formula & symmetry & method & result \\
\hline
Cs2InGaF6 & No. 146 & HSE06 & calculated minimum direct band gap 5.42 eV; calculated band-gap energy (incl. SOC) 5.18 eV \\
In4Se3S3 & No. 119 & HSE06 & calculated minimum direct band gap 1.64 eV \\